{"compound": "Fe3AlCo4", "space_group": "#229", "method": "EAM (force field)", "bulk modulus K [GPa]": 169}